Calculated properties

r2SCAN+rVV10 predicts that sulfur at the nitrogen position (SN) (next to 3 Mo and 3 Ru) in trigonal TiMo2RuN4 (P-3m1, no. 164) (on 1 of 16 sublattice sites) has a D(E) averaged from about 0.4 eV below to about 0.4 eV above EF of 0.587 states/eV per atom.
EAM (force field) gives Ta6Mo5Co (Immm) a V/N of 16.5 A^3/atom.
DFT-r2SCAN predicts that triclinic Rb12Zn6PTe11 (P1, no. 1) has a highest spin magnetic moment among all atomic sites of 0.447 μB.
vdW-DF-cx predicts that RbMnVBr6 (P312) has a D(E) averaged from about 0.2 eV below to about 0.2 eV above EF of 0.795 states/eV per atom, a spin polarization near the Fermi level of 100 % and a highest spin magnetic moment among all atomic sites of 4.545 μB.
HSE03 predicts that orthorhombic Ta4WMo3 (Pmmm, no. 47) has a D(E) averaged from about 0.4 eV below to about 0.4 eV above EF of 0.725 states/eV per atom.
PET-OMat-S (machine-learned potential) gives a neutral manganese-on-niobium antisite defect (MnNb) (next to 12 Mn, 3 Nb and 1 W) in trigonal Nb3WMn8 (P3m1, no. 156) (36-atom simulation cell, with respect to the elemental phases) a defect formation energy of 0.45 eV.
DFT (LDA) gives PoS (P1) a calculated width of the largest electronic gap close to EF of 0.373 eV and a calculated occupied-unoccupied gap of 0.373 eV.
PET-MAD-S 1.6+D3(BJ) (machine-learned potential) predicts that rhombohedral K3YCl6 (R-3, no. 148) has a bulk modulus B0 of 17 GPa.
DFT-r2SCAN predicts that monoclinic Ta2Nb2Se3S3 (Pm, no. 6) has a volumetric mass density of 7.556 g/cc, a ⟨dNN⟩ of 2.491 Å, a lattice parameter along the a axis of 6.431 Å, a unit-cell edge length b of 3.395 Å, a lattice constant c of 9.150 Å and a lattice parameter β (conventional cell) of 104.3 deg.
DFT-PBEsol predicts that DyAg2In (Fm-3m) has a ΔEf of -0.37 eV/atom.
optB88-vdW gives YAlO3 (Pnma) a calculated width of the largest electronic gap close to EF of 5.706 eV and a calculated occupied-unoccupied gap of 5.706 eV.
rVV10 gives a 2D form of monoclinic PdSeO3 (C2/m, no. 12) (3 monolayers) a cleavage energy of 0.52 J m-2.